Computed values

Calculations on tetragonal HgBa₂Ca₂Cu₃O₈ [No. 123] with LAK yield a theoretical energy gap of 0.00 eV.
With HSE03, we obtain for trigonal CuCrTe₂ [No. 164] a theoretical energy gap of 0.00 eV.